Task: estimate the r2SCAN+rVV10 result for RbPt$_{2}$Se$_{3}$ (R-3m).
Answer: cell volume per atom 26.2 Å³ per atom

Q: What does PBE give for CeAgSi$_{2}$ (Cmcm)?
A: The density ρ is 6.49 g/cc, the E$_{hull}$ (compound itself excluded from the hull) is -5 meV per atom, the atomization energy per atom is 4.51 eV/atom and the density of states at the Fermi level is 1.22 per eV per atom.

Q: What does PBE give for LiTmAu$_{2}$ (Fm-3m)?
A: The cell volume per atom is 19.6 Å³ per atom.

Q: What does r2SCAN+U+rVV10 give for K3Mo2O2Cl8 (Fmmm)?
A: The formation enthalpy is -1.75 eV/atom.